Calculated properties

crystal & method & remark & energy of dissociation at 0 K [eV] \\
\hline
dissociation of gas-phase Rh(SiH$_{3}$)⁻ into Rh and SiH$_{3}$⁻ & ωB97M-V//ωB97X-D3(BJ) & not checked against measurements; a ground state's spin is unsure; an atom's spin-orbit lowering may be too small & 2.87 \\